compound, symmetry, system, functional, result
Sc2La, Fd-3m, -, PBE, calculated density 4.142 g cm⁻³; mean nearest-neighbour (NN) spacing 3.373 Å; lattice parameter a 9.020 Å; mean bond length between the Sc site and its 6 nearest neighbours 3.189 Å
VCoSi, F-43m, +1% biaxial strain in the (001) plane, r²SCAN, calculated density 5.808 g cm⁻³; mean nearest-neighbour (NN) spacing 2.340 Å; min. Si–1NN distance 2.340 Å; maximum distance from Si to its first-shell neighbors 2.340 Å; lattice strain perpendicular to the (001) planes -0.734 %
PdAu2Cu3Sn2, Pm, -, PBE, calculated density 11.53 g cm⁻³; mean nearest-neighbour (NN) spacing 2.722 Å; lattice parameter a 5.144 Å; cell parameter along the b axis 4.473 Å; unit cell dimension c 5.817 Å; lattice angle β of the conventional cell 92.68 degrees
NbMo2N3, P63/mmc, -, r²SCAN, calculated density 8.811 g cm⁻³; mean nearest-neighbour (NN) spacing 2.188 Å; lattice parameter a 2.876 Å; unit cell dimension c 17.20 Å